Simulation summary

Formula; Symmetry; Case; Functional; Remark; Result
Hg2SSe; I-42d; (110) surface, 10.6 Å film; r2SCAN+rVV10; -; IP 5.60 eV
tetragonal ordered AlAs0.25Sb0.75; I-42m; -; hybrid DFT (HSE06); -; "computed largest spacing between adjacent energy levels near the Fermi level 1.661 eV; computed electronic gap between occupied and empty levels 1.661 eV"
Ni5Si; P-62m; (10-10) surface, 7.3 Å film; DFT (r2SCAN); -; density of electronic states g(E) within roughly 0.2 eV on either side of the Fermi level 1.720 states/eV per atom
tetragonal Ta3Mn; P4/mmm; -; hybrid DFT (HSE06); -; computed bandgap 0.00 eV
rhombohedral Cs4KCuBi2; R-3m; -; PBEsol+D3(BJ); -; excess enthalpy over a mechanical mixture of R-3m Cs5CuBi2 and R-3m K5CuBi2 36.15 meV atom⁻¹
trigonal Rh3Ge2; P-3m1; V_Ge^× center, supercell size: 30 atoms, chemical potential limit: Ge-rich; DFT-PBEsol; doubtful; defect formation enthalpy ΔHf 3.46 eV
orthorhombic Ga7AsSb6; Imm2; V_Ga^× center (site 1 of 4), 28-atom cell, chemical potentials of the pure elements; DFT-PBEsol; -; defect formation enthalpy ΔHf 2.06 eV
PbSnSe2; P4/nmm; (001) surface, 12.1 Å film; hybrid DFT (HSE06); -; IP 4.01 eV
tetragonal SnPtO4; I41md; Fe_Pt center, with 12.5% iron; DFT-PBEsol; doubtful: the cell isn't fully relaxed; "computed largest spacing between adjacent energy levels near the Fermi level 0.269 eV; computed electronic gap between occupied and empty levels 0.000 eV"
tetragonal Nb2PtNi; P4/mmm; -; DFT (r2SCAN); -; "a 3.886 Å; unit-cell edge length c 4.016 Å"
monoclinic ZrVS4(010) slab; Pc; 12.0-Å-thick slab; BLYP; doubtful: it includes the strain energy of another functional's geometry; surface energy γ 0.38 J/m²
rhombohedral B2PSb(11-20) slab; R3m; 5.2-Å-thick slab; hybrid DFT (HSE06); -; computed bandgap 0.00 eV
monoclinic BeMg2ZnS4; C2; -; hybrid DFT (HSE06); -; "ρ 2.661 g/cm³; ⟨dNN⟩ 2.237 Å; average distance d_avg from Zn to the 4 nearest atoms 2.352 Å; average distance d_avg from Mg to the 4 nearest atoms 2.441 Å"
tetragonal CoAgAl2; I-4m2; -; hybrid DFT (HSE06); doubtful: it includes the strain energy of another functional's geometry; E_f 0.01 eV/atom
hexagonal SrGaSi(11-20) slab; P-6m2; 4.2-Å-thick slab; DFT (r2SCAN); -; surface energy γ 0.93 J/m²
Ti2NiAl3; P63/mmc; (10-10) surface, 4.4 Å film; r2SCAN+SOC; -; total magnetic moment per atom 0.37 Bohr magnetons per atom